| Compound | Symmetry | Case | Functional | Result |
|---|---|---|---|---|
| layered LiNbO₂ | - | under biaxial strain of -1% in the (0001) plane | PBEsol | mean high-frequency relative permittivity 8.488 |
| rocksalt ZrN | Fm3̄m | under biaxial strain of +2.4% in the (001) plane | AM05 | electronic density of states near the Fermi level (within about 0.2 eV) 0.338 states/eV per atom; mean carrier speed at the Fermi energy 9.887 10⁵ m/s; strain energy 25.10 meV per atom; mean biaxial stress (tension positive) 13.50 GPa |